{"formula": "HfN", "sg": "Fm-3m", "case": "F trapped at a vacancy of N, F next to 6 Hf, including the vacancy's formation, F taken from HF with release of H2, removed N referred to the pure element", "xc": "r²SCAN", "remark": "not checked against measurements", "dissolution energy neglecting zero-point vibrations [eV]": 4.09, "zero-point-corrected energy of solution ΔE_sol [eV]": 4.00}